With ωB97M-V//ωB97X-D3(BJ), we obtain for the gas-phase ion-pair formation e⁻ + ZnCl(dmp) → ZnCl⁻ + dmp⁺ (rearranged) + e⁻ (dmp: 3-dimethylaminopropyl) (remark: not checked against measurements) a thermochemical reaction threshold ΔE(0 K) of 6.38 eV.